Calculated properties

Crystal & Case & Method & Remark & C_Q (e²qQ/h) of ¹⁷O [MHz] \\
\hline
amorphous InGaZnO4 of low density (5.53 g/cm³) & O atom (bonded to 1 In, 2 Ga and 2 Zn; to 2 Ga and 3 Zn without the defect; 3.49 Å from the defect) at interstitial H (charge -1; as H on metal; nearest metals Zn at 1.6 Å, Ga at 2.0 Å, Zn at 3.0 Å, Zn at 3.1 Å and In at 3.2 Å) & LAK on r2SCAN geometries & such values missed their lab check; a learned potential made the glass; usually not the lowest form at this charge & 1.25 \\